Computed values

substitutional La_Hf defect at the (100) 180° domain wall of Pca2_1 HfO₂, tetragonal order parameter of equal sign on both sides, polar layers in registry, charge q = -1, defect at (0.5, 0, 0.5) referred to the nonpolar parent cell, 51 Å² of wall per defect, wall moves by O shifting within its tetrahedral cation cage; HSE06 on r²SCAN+rVV10 geometries (remark: not checked against measurements; depends on the cell's width); ΔE‡ for motion of the undefected domain wall, same area of wall: 0.337 eV
the gas-phase dissociative electron attachment e⁻ + AlCl3(NCMe) → AlCl2(NCMe) + Cl⁻, NCMe: acetonitrile; r²SCAN-D4//ωB97X-D3(BJ) (remark: not checked against measurements); reaction threshold energy from thermochemistry at 0 K: 1.63 eV
*CH₃CH₂OH → *CH₃CHOH + *H on Mo(110) predosed with bromine to 5.3 atoms nm⁻², periodic surface cell of 1.12 square nanometres; rev-vdW-DF2 (remark: not checked against measurements; the layer rearranges into a higher form than its reference, and a lower one may exist); reaction energy for separately adsorbed reactants and products: 0.08 eV
non-crystalline In–Ga–Zn oxide with [In]:[Ga]:[Zn] = 1:3:6, Zn atom (bonded to 4 O; 3.87 Å from the defect) at interstitial H (charge -1; as H on metal; nearest metals Zn at 1.6 Å, Zn at 1.7 Å, Ga at 2.3 Å, Zn at 2.9 Å and Zn at 3.0 Å); LAK on r²SCAN geometries (remark: such values missed their lab check; a learned potential made the glass; usually not the lowest form at this charge); ⁶⁷Zn C_Q: 19.5 MHz